{"formula": "aqueous [Cu(C7H5O3)(OH)]⁻", "case": "linear, singlet, ligand bound by 1 carboxyl O, protonated at phenolic O; ligand, in any protonation state: salicylate", "xc": "ωB97M-V/SMD//B3LYP-D4 with no outer waters", "Wiberg bond index between Cu and the carboxyl O of the ligand": 0.23, "Wiberg bond order of the Cu–hydroxide bond": 0.30}